| Formula | Case | Method | Remark | Base-10 logarithm of the per-site rate (s⁻¹, per free site) of barrier crossing from the gas at 1 Torr and 400 °C | Base-10 logarithm of the per-site rate (s⁻¹, per free site) of barrier crossing from the gas at 1 Torr and 600 °C | Base-10 logarithm of the per-site rate (s⁻¹, per free site) of barrier crossing from the gas at 1 Torr and 800 °C | Base-10 logarithm of the per-site rate (s⁻¹, per free site) of barrier crossing from the gas at 1 Torr and 1000 °C |
|---|---|---|---|---|---|---|---|
| Cl-covered Si(001)-2×1, strained by +3.0% in its plane | reaction SiH4(g) + Cl* → H* + SiH3Cl(g) (exchange with a surface group; the two bonds swap partners) at a surface Si atom, 2.51 nm² cell | transition-state theory on r2SCAN+rVV10 | not checked against measurements | -7.6 | -5.1 | -3.5 | -2.3 |